| Crystal | Symmetry | Method | Bulk elastic modulus [GPa] |
|---|---|---|---|
| BaSe3 | P-421m, No. 113 | r2SCAN+rVV10 | 37 |
| AsGeW | C2/m, No. 12 | r²SCAN | 164 |
| GaZnZr | P63/mmc, No. 194 | r²SCAN | 121 |
| Bi3La2Y | Immm, No. 71 | r2SCAN+rVV10 | 55 |
| Au2La3Pd3 | P-62m, No. 189 | r²SCAN | 88 |
| CuGa2SrZn | I-4m2, No. 119 | r²SCAN | 65 |
| CuGaGeTe4 | I-4, No. 82 | r2SCAN+rVV10 | 40 |
| CsLiS3Zr | Cmcm, No. 63 | r²SCAN | 38 |